{"formula": "Ru (0001), bare", "case": "reaction APTES → C9H22NO3Si* + H* (by C-H scission; APTES = (3-aminopropyl)triethoxysilane), 1.01 nm² periodic slab model", "xc": "optB88-vdW//r2SCAN+rVV10", "remark": "not checked against measurements", "reaction energy with the products still adsorbed and the surface annealed, referenced to the separated reactants [eV]": -2.67}
{"formula": "ligand dissociation (Ti(CH₃C(CH₂)CH₃)(CH₃)Cl₂* → Ti(CH₃)Cl₂* + CH₃C(CH₂)CH₃*) on the Al termination of γ-TiAl(110)", "xc": "r2SCAN+rVV10//rev-vdW-DF2", "remark": "this method puts whole depositions too far uphill; the energy of spin polarization is rev-vdW-DF2's; the slab's lower magnetic state isn't used", "reaction energy for separately adsorbed reactants and products [eV]": 0.02}
{"formula": "HCOOH(ads) → CHOH(ads) + O(ads) on Mo(110) at an O precoverage of 6.2 nm⁻²", "case": "periodic surface cell of 1.12 square nanometres", "xc": "optB88-vdW//rev-vdW-DF2", "remark": "not checked against measurements; the layer rearranges into a higher form than its reference, and a lower one may exist", "reaction energy for separately adsorbed reactants and products [eV]": -1.06}
{"formula": "dissociation of adsorbed CH₃O into CH₃* and O* on Si-terminated C54 TiSi₂(111)", "xc": "RPBE//rev-vdW-DF2", "remark": "not checked against measurements", "reaction energy for separately adsorbed reactants and products [eV]": -0.95}